Computed values

DD-RSH-CAM gives Pb on Ga's site in zinc-blende GaAs in F-43m (remark: a charge may not be stable; this method missed its lab check on levels) a zero phonon line (hole capture at charge 0) of 1.40 eV, a relaxation energy (hole capture at charge 0) of 0.17 eV, a mean phonon energy (hole capture at charge 0) of 27 meV, a lower bound on the Huang Rhys factor (hole capture at charge 0) of 6.2, a classical barrier to nonradiative capture (hole capture at charge 0) of 2.24 eV and an emission peak if radiative (hole capture at charge 0) of 1.23 eV.
DD-RSH-CAM predicts that a Cuᵢ center in ZrO₂ in Pca2₁ (remark: a lower state may be missing; the carriers may be the host's own; this method missed its lab check on levels) has a zero phonon line (hole capture at charge +1) of 3.60 eV, a relaxation energy (hole capture at charge +1) of 1.45 eV, a mean phonon energy (hole capture at charge +1) of 65 meV, a lower bound on the Huang Rhys factor (hole capture at charge +1) of 22.4, a classical barrier to nonradiative capture (hole capture at charge +1) of 0.79 eV and an emission peak if radiative (hole capture at charge +1) of 2.14 eV.
DD-RSH-CAM gives an Y_Ti center in anatase TiO₂ in I4₁/amd (remark: this method missed its lab check on levels) a zero phonon line (electron capture at charge 0) of 2.92 eV, a relaxation energy (electron capture at charge 0) of 1.65 eV, a mean phonon energy (electron capture at charge 0) of 58 meV, a lower bound on the Huang Rhys factor (electron capture at charge 0) of 28.7, a classical barrier to nonradiative capture (electron capture at charge 0) of 0.24 eV and an emission peak if radiative (electron capture at charge 0) of 1.27 eV.
r2SCAN with HSE06 band edges predicts that a Cuᵢ center in low quartz (SiO₂) (remark: a lower state may be missing) has a zero phonon line (hole capture at charge -1) of 5.83 eV, a relaxation energy (hole capture at charge -1) of 1.34 eV, a mean phonon energy (hole capture at charge -1) of 71 meV, a lower bound on the Huang Rhys factor (hole capture at charge -1) of 19.0, a classical barrier to nonradiative capture (hole capture at charge -1) of 3.77 eV and an emission width at 300 K (hole capture at charge -1) of 0.77 eV.
r2SCAN+rVV10 with HSE06 band edges predicts that a Br_S center in molybdenite (MoS₂) in P6₃/mmc (remark: this method missed its lab check on levels) has a zero phonon line (hole capture at charge 0) of 1.01 eV, a relaxation energy (hole capture at charge 0) of 0.12 eV, a mean phonon energy (hole capture at charge 0) of 27 meV, a lower bound on the Huang Rhys factor (hole capture at charge 0) of 4.5, a classical barrier to nonradiative capture (hole capture at charge 0) of 1.63 eV and an emission width at 300 K (hole capture at charge 0) of 0.19 eV.
r2SCAN+rVV10 with HSE06 band edges gives an Ir_W center in 2H-WSe₂ in P6₃/mmc a zero phonon line (electron capture at charge +1) of 0.83 eV, a relaxation energy (electron capture at charge +1) of 0.09 eV, a mean phonon energy (electron capture at charge +1) of 18 meV, a lower bound on the Huang Rhys factor (electron capture at charge +1) of 5.1, a classical barrier to nonradiative capture (electron capture at charge +1) of 1.53 eV and an emission width at 300 K (electron capture at charge +1) of 0.16 eV.
r2SCAN with HSE06 band edges predicts that interstitial Mo in α-Al2O3 in R-3c (remark: a lower state may be missing; an unsure finite-size correction; the guest may have taken a host atom's site) has a zero phonon line (hole capture at charge +2) of 4.49 eV, a relaxation energy (hole capture at charge +2) of 2.89 eV and an emission width at 300 K (hole capture at charge +2) of 1.05 eV.
hybrid DFT (HSE06) gives a Re_Mo center in 2H-MoSe₂ a zero phonon line (hole capture at charge 0) of 0.94 eV, a relaxation energy (hole capture at charge 0) of 0.20 eV, a mean phonon energy (hole capture at charge 0) of 20 meV, a lower bound on the Huang Rhys factor (hole capture at charge 0) of 9.9, a classical barrier to nonradiative capture (hole capture at charge 0) of 0.71 eV and an emission peak if radiative (hole capture at charge 0) of 0.75 eV.
r2SCAN with HSE06 band edges predicts that an Asᵢ center in monoclinic Ga₂O₃ (remark: a lower state may be missing) has a zero phonon line (hole capture at charge +1) of 2.61 eV, a relaxation energy (hole capture at charge +1) of 1.51 eV, a mean phonon energy (hole capture at charge +1) of 42 meV, a lower bound on the Huang Rhys factor (hole capture at charge +1) of 35.6, a classical barrier to nonradiative capture (hole capture at charge +1) of 0.20 eV and an emission width at 300 K (hole capture at charge +1) of 0.72 eV.
DD-RSH-CAM gives an As_O center in wurtzite ZnO in P6₃mc (remark: this method missed its lab check on levels) a zero phonon line (hole capture at charge -1) of 2.93 eV, a relaxation energy (hole capture at charge -1) of 0.68 eV, a mean phonon energy (hole capture at charge -1) of 52 meV, a lower bound on the Huang Rhys factor (hole capture at charge -1) of 13.0, a classical barrier to nonradiative capture (hole capture at charge -1) of 1.86 eV and an emission peak if radiative (hole capture at charge -1) of 2.25 eV.
r2SCAN+rVV10 with HSE06 band edges predicts that a H_Sb center in zinc-blende GaSb in F4̄3m (remark: an unsure finite-size correction) has a zero phonon line (hole capture at charge -1) of 0.57 eV, a relaxation energy (hole capture at charge -1) of 0.29 eV, a mean phonon energy (hole capture at charge -1) of 20 meV, a lower bound on the Huang Rhys factor (hole capture at charge -1) of 14.4 and a classical barrier to nonradiative capture (hole capture at charge -1) of 0.07 eV.
hybrid DFT (HSE06) gives a Crᵢ center in rhombohedral BaTiO₃ (remark: a lower state may be missing; this method missed its lab check on levels) a zero phonon line (electron capture at charge +3) of 2.52 eV, a relaxation energy (electron capture at charge +3) of 0.94 eV, a mean phonon energy (electron capture at charge +3) of 76 meV, a lower bound on the Huang Rhys factor (electron capture at charge +3) of 12.3, a classical barrier to nonradiative capture (electron capture at charge +3) of 0.67 eV and an emission peak if radiative (electron capture at charge +3) of 1.58 eV.
DD-RSH-CAM gives a F_As center in cubic BAs in F4̄3m a zero phonon line (electron capture at charge +1) of 1.25 eV, a relaxation energy (electron capture at charge +1) of 0.14 eV, a mean phonon energy (electron capture at charge +1) of 73 meV, a lower bound on the Huang Rhys factor (electron capture at charge +1) of 1.9, a classical barrier to nonradiative capture (electron capture at charge +1) of 2.25 eV and an emission peak if radiative (electron capture at charge +1) of 1.11 eV.
hybrid DFT (HSE06) gives a Co_Al center in GaAl₇N₈ in Cm (ordered compound, not a random alloy, Wyckoff site 2a, 4 × N at d_avg = 1.90 Å) (remark: this method missed its lab check on levels) a zero phonon line (electron capture at charge 0) of 3.23 eV, a relaxation energy (electron capture at charge 0) of 0.64 eV, a mean phonon energy (electron capture at charge 0) of 88 meV, a lower bound on the Huang Rhys factor (electron capture at charge 0) of 7.2, a classical barrier to nonradiative capture (electron capture at charge 0) of 2.65 eV and an emission peak if radiative (electron capture at charge 0) of 2.60 eV.
r2SCAN with HSE06 band edges gives a Crᵢ center in ScAl₇N₈ in Cm (chemically ordered alloy) (remark: a lower state may be missing; an unsure finite-size correction) a zero phonon line (electron capture at charge +3) of 2.86 eV, a relaxation energy (electron capture at charge +3) of 0.73 eV, a mean phonon energy (electron capture at charge +3) of 61 meV, a classical barrier to nonradiative capture (electron capture at charge +3) of 1.56 eV and an emission width at 300 K (electron capture at charge +3) of 0.55 eV.
DD-RSH-CAM predicts that Te on C's site in C in Fd-3m has a zero phonon line (hole capture at charge +1) of 3.32 eV, a relaxation energy (hole capture at charge +1) of 0.57 eV, a mean phonon energy (hole capture at charge +1) of 95 meV, a lower bound on the Huang Rhys factor (hole capture at charge +1) of 6.0, a classical barrier to nonradiative capture (hole capture at charge +1) of 3.29 eV and an emission peak if radiative (hole capture at charge +1) of 2.75 eV.